Within DFT-r2SCAN, perovskite lanthanum indium oxide is found to have a calculated band gap of 3.28 eV.

La3Ni2 (No. 148) was studied in BLYP, where its density of states within about 0.4 eV of the Fermi level equals 1.185 states/eV per atom.

CaF2-type nickel disilicide was studied in DFT-PBEsol, where its elastic constant C44 equals 75.86 GPa, its Poisson's ratio (Hill average) equals 0.352, its longitudinal speed of sound in a polycrystal equals 6.847 km/s, its transverse speed of sound in a polycrystal equals 3.275 km/s and its elastic Debye temperature equals 465.8 K.

Within DFT-PBEsol, ZrW3O8 (No. 115) (remark: doubtful) is found to have a density of states within about 0.4 eV of the Fermi level of 0.408 states/eV per atom.